DFT results

Task: estimate the r2SCAN+rVV10 result for Ru(0001) on TiO2(110) (brookite structure) (remark: this method failed a lab check: a work of adhesion's change between two substrates).
Answer: separation work 1.46 J/m2, metal–substrate work of adhesion W$_a$ (not exceeding 2σ_metal) 1.46 J/m2 and θ$_c$ 123 °

Task: estimate the r2SCAN+rVV10 with HSE06 band edges result for hexagonal Ta$_4$AlC$_3$ (0001) deposited on α-Cr$_2$O$_3$ (0001) (remark: this method failed a lab check: a barrier's change between two metals on one substrate).
Answer: n-type SBH 0.968 eV and p-type SBH 3.58 eV

Task: estimate the r2SCAN+rVV10 result for rhombohedral Ni$_3$Se$_2$ (10$\bar{1}$1) grown on hexagonal BaAgSb (0001), lattice match 2 (remark: this method failed a lab check: work of separation).
Answer: ideal work of separation (W$_{sep}$) 0.759 J/m2

Task: estimate the r2SCAN+rVV10 with HSE06 band edges result for trigonal La$_2$O$_3$ (0001)/tetragonal ThOSe (001).
Answer: valence band offset of La$_2$O$_3$ with respect to ThOSe -0.173 eV and conduction band offset of La$_2$O$_3$ with respect to ThOSe 3.79 eV

Q: What does r2SCAN with HSE06 band edges give for NbB2 on AlGaAs2(001) (remark: this method failed a lab check: a barrier's change between two contacts on one III–V crystal; this method failed a lab check: a barrier's change between two nitrides or other such compounds on Si or Ge)?
A: The n-type SBH is 0.776 eV and the p-type SBH is 0.963 eV.

Q: What does r2SCAN+rVV10 with HSE06 band edges give for fcc Ag (100) deposited on rhombohedral Ba$_2$NF (10$\bar{1}$4) (remark: this method failed a lab check: a barrier's change between two metals on one substrate)?
A: The n-type SBH is 0.876 eV and the p-type SBH is 0.962 eV.

Task: estimate the r2SCAN with HSE06 band edges result for a HfB$_2$/InGaP$_2$ (001) Schottky contact (remark: this method failed a lab check: a barrier's change between two contacts on one III–V crystal; this method failed a lab check: a barrier's change between two nitrides or other such compounds on Si or Ge).
Answer: n-type SBH 0.572 eV and p-type SBH 1.16 eV

Q: What does r2SCAN+rVV10 with HSE06 band edges give for rhombohedral GeTe (11$\bar{2}$0)/monoclinic Li$_3$TaO$_4$ (001)?
A: The valence band offset of GeTe with respect to Li$_3$TaO$_4$ is 4.01 eV and the conduction band offset of GeTe with respect to Li$_3$TaO$_4$ is -1.44 eV.

Q: What does r2SCAN+rVV10 give for MgPSe$_3$ (2L) (remark: this method failed a lab check: work of separation)?
A: The work of adhesion (W$_{ad}$) is 0.235 J/m2.

Q: What does r2SCAN+rVV10 give for hexagonal Hf$_5$Si$_3$ (10$\bar{1}$0) grown on hexagonal WC (10$\bar{1}$1)?
A: The ideal work of separation (W$_{sep}$) is 4.31 J/m2, the shortest interatomic distance across the interface is 2.38 Å and the work function difference (Hf$_5$Si$_3$ minus WC) is -0.530 eV.

Task: estimate the r2SCAN+rVV10 with HSE06 band edges result for the 2D heterostructure MgCl$_2$/SnSe$_2$.
Answer: conduction band offset of MgCl$_2$ with respect to SnSe$_2$ 3.29 eV

Task: estimate the r2SCAN+rVV10 with HSE06 band edges result for cubic SrTiO$_3$ (100)/cubic BaS (100).
Answer: valence band offset of SrTiO$_3$ with respect to BaS -1.46 eV and conduction band offset of SrTiO$_3$ with respect to BaS -1.18 eV

Task: estimate the r²SCAN result for Zn2GeS4 in I-4.
Answer: enthalpy of formation -0.7 eV per atom

Q: What does r2SCAN+rVV10 with HSE06 band edges give for tetragonal TmOI (001)/kesterite Cu$_2$ZnSnS$_4$ (001), lattice match 2 (remark: 4f levels left out)?
A: The valence band offset of TmOI with respect to Cu$_2$ZnSnS$_4$ is -1.58 eV and the conduction band offset of TmOI with respect to Cu$_2$ZnSnS$_4$ is 1.10 eV.

Task: estimate the r²SCAN result for MoCoP2 in P63/mmc.
Answer: atomic volume 13 Å3/atom

Q: What does r2SCAN+rVV10 give for C2/m Ni3Sn4(001) on Fddd Sc2Te3(001)?
A: The shortest interatomic distance across the interface is 2.53 Å and the potential step due to the interface dipole is -0.197 eV.

Task: estimate the a dielectric-dependent hybrid+SOC result for the interface of BaSnO$_3$ with BaHf$_x$Ti$_{1-x}$O$_3$ (x = 0.5) (substrate: BaHf$_{0.5}$Ti$_{0.5}$O$_3$(001)) (remark: this method failed a lab check: barrier for electrons).
Answer: conduction band offset of BaHf$_{0.5}$Ti$_{0.5}$O$_3$ with respect to BaSnO$_3$ 1.41 eV

Task: estimate the r2SCAN+rVV10 result for fcc Pd (110) grown on orthorhombic Ru$_2$Si (001).
Answer: ideal work of separation (W$_{sep}$) 4.59 J/m2, shortest interatomic distance across the interface 2.46 Å and work function difference (Pd minus Ru$_2$Si) 0.227 eV

Task: estimate the r2SCAN+rVV10 with HSE06 band edges result for tetragonal WSi$_2$ (001) deposited on orthorhombic AlGaN$_2$ (010) [wurtzite (10-10)] (remark: this method failed a lab check: a barrier's change between two metals on one substrate).
Answer: n-type SBH 1.64 eV and p-type SBH 2.75 eV

Q: What does r2SCAN+rVV10 give for bcc V (110) grown on hexagonal PdTe (10$\bar{1}$0)?
A: The ideal work of separation (W$_{sep}$) is 3.01 J/m2, the shortest interatomic distance across the interface is 2.63 Å and the work function difference (V minus PdTe) is 0.168 eV.

Q: What does r2SCAN+rVV10 give for anti-ThCr2Si2-type Gd$_2$BiO$_2$ (001) grown on tetragonal CuInS$_2$ (110) (remark: this method failed a lab check: work of separation)?
A: The ideal work of separation (W$_{sep}$) is 2.21 J/m2.

Q: What does r2SCAN+rVV10 with HSE06 band edges give for hexagonal Ti$_3$Se$_4$ (10$\bar{1}$0) deposited on orthorhombic ZrGeTe$_4$ (010) (remark: this method failed a lab check: a barrier's change between two metals on one substrate)?
A: The n-type SBH is 0.458 eV and the p-type SBH is 0.180 eV.

Q: What does r2SCAN+rVV10 give for triclinic In$_4$Sn$_3$O$_{12}$ (001) grown on cubic Na$_2$S (111)?
A: The ideal work of separation (W$_{sep}$) is 1.11 J/m2, the shortest interatomic distance across the interface is 2.21 Å and the potential step due to the interface dipole is 1.20 eV.

Task: estimate the HSE06+SOC result for In0.0625Al0.4375Ga0.5N/Al0.9375Ga0.0625N on AlN(0001).
Answer: conduction band offset of Al$_{0.9375}$Ga$_{0.0625}$N with respect to In$_{0.0625}$Al$_{0.4375}$Ga$_{0.5}$N 0.992 eV, calculated E$_g$(In$_{0.0625}$Al$_{0.4375}$Ga$_{0.5}$N) 3.94 eV and calculated E$_g$(Al$_{0.9375}$Ga$_{0.0625}$N) 5.47 eV

Task: estimate the r2SCAN+rVV10 with HSE06 band edges result for cubic SrTiO$_3$ (100)/tetragonal SnO (001).
Answer: valence band offset of SrTiO$_3$ with respect to SnO -1.83 eV and conduction band offset of SrTiO$_3$ with respect to SnO 1.27 eV

Task: estimate the r2SCAN+rVV10 result for Im-3m Nb(110) on P21/c LaVO4(010).
Answer: shortest interatomic distance across the interface 2.13 Å and potential step due to the interface dipole 0.930 eV

Task: estimate the r2SCAN+rVV10 result for TaV in Pm$\bar{3}$m, #221.
Answer: atomic volume 16 Å3/atom

Task: estimate the r2SCAN+rVV10 with HSE06 band edges result for Pm-3m YZn(110) on F-43m BN(110) (remark: this method failed a lab check: a barrier's change between two metals on one substrate).
Answer: n-type SBH 2.75 eV and p-type SBH 3.04 eV

Q: What does HSE give for Mg2CdSe3 in Cc?
A: The calculated E$_g$^dir is 2.84 eV and the bandgap calculated with spin–orbit coupling (SOC) is 2.71 eV.

Task: estimate the r2SCAN+rVV10 with HSE06 band edges result for Fm-3m YN(100) on P42/mnm SnO2(100).
Answer: valence band offset of YN with respect to SnO$_2$ 3.36 eV and conduction band offset of YN with respect to SnO$_2$ 1.57 eV

Q: What does r2SCAN+rVV10 with HSE06 band edges give for PtTe2 on MoSi2N4 (remark: this method failed a lab check: barrier for holes)?
A: The valence band offset of MoSi$_2$N$_4$ with respect to PtTe$_2$ is -1.50 eV.

Task: estimate the r2SCAN+rVV10 result for hexagonal Ru (0001) grown on X$_1$-La$_2$SiO$_5$ (010).
Answer: shortest interatomic distance across the interface 2.16 Å and potential step due to the interface dipole 1.72 eV